First-principles data

| crystal | symmetry | functional | shear modulus G [GPa] | elastic modulus [GPa] |
|---|---|---|---|---|
| trigonal Ca$_{12}$N | No. 164 | PBEsol | 10 | 26 |